{"compound": "orthorhombic Y2Fe2Rh2IrB4", "space_group": "Fmmm, orthorhombic", "method": "r²SCAN", "Fe quadrupolar asymmetry parameter ηQ": 0.25}
{"compound": "orthorhombic PdSe2(001)/tetragonal AgGaS2(101) heterojunction", "method": "r2SCAN+rVV10 with HSE06 band edges", "conduction-band offset (PdSe2 minus AgGaS2) [eV]": -0.84}
{"compound": "α-quartz silica", "system": "nitrogen substituting for oxygen adjacent to fluorine substituting for oxygen", "method": "r²SCAN", "remark": "F_O–N_O(0) is lower with its parts further apart; F_O–N_O(-1) is lower with its parts further apart", "metastable ε(-/0) − Ev [eV]": 6.24}
{"compound": "monoclinic SrMo3O6(PO4)2", "space_group": "P2_1/m, monoclinic", "system": "at T = 300 K", "method": "r2SCAN+U", "b-axis lattice thermal conductivity of a single 100 nm grain [W/mK]": 2.3, "κL ∥ c (within one 100 nm grain) [W/mK]": 1.8}
{"compound": "hexagonal ordered Mn2Ga0.5Al0.5C", "space_group": "P-6m2, hexagonal", "method": "r²SCAN", "energy above the convex hull [meV atom⁻¹]": 4}
{"compound": "Sc2Mn3Ir", "space_group": "P63/mmc", "method": "r²SCAN", "Curie–Weiss θ [K]": -917}
{"compound": "trigonal potassium sulfite", "space_group": "P-3m1, trigonal", "system": "n-type conduction", "method": "HSE06+SOC", "Seebeck coefficient S at T = 900 K and doping concentration 1e+18 cm⁻³ [uV/K]": -792, "Seebeck coefficient S at T = 900 K and doping concentration 1e+19 cm⁻³ [uV/K]": -594, "Seebeck coefficient S at T = 900 K and doping concentration 1e+20 cm⁻³ [uV/K]": -395, "Seebeck coefficient S at T = 900 K and doping concentration 1e+21 cm⁻³ [uV/K]": -198}
{"compound": "Fm-3m MgO(100) on R-3m GeSb2Te4(0001)", "method": "r2SCAN+rVV10 with HSE06 band edges", "remark": "this method missed its lab check", "conduction-band offset (MgO minus GeSb2Te4) [eV]": 4.80}
{"compound": "tetragonal Mn2RhPd9", "space_group": "P4/mmm, tetragonal", "method": "r2SCAN+SOC", "local orbital moment on Mn for spin quantisation along the c axis [μB]": 0.013, "local orbital moment on Rh for spin quantisation along the c axis [μB]": 0.115, "local orbital moment on Mn for spin quantisation along the a axis [μB]": 0.014, "local orbital moment on Rh for spin quantisation along the a axis [μB]": 0.141}
{"compound": "monoclinic Li4GdOsO6", "space_group": "C2, monoclinic", "method": "r²SCAN", "modulus of the osmium nuclear quadrupole coupling e²Qq/h [MHz]": 57.4, "highest-frequency Os NQR line [MHz]": 32.2}
{"compound": "hexagonal LaMgAg", "space_group": "P-62m, hexagonal", "method": "r²SCAN", "lowest plasmon energy ħω_pl [eV]": 10.31}
{"compound": "CuAu-I-type GaSb0.5As0.5", "system": "vacancy on the gallium sublattice", "method": "HSE06", "remark": "further charges may be stable", "ε(-/+) − Ev [eV]": 0.20, "Ec − ε(-/+) [eV]": 0.47, "ε(2-/-) − Ev [eV]": 0.58, "Ec − ε(2-/-) [eV]": 0.08}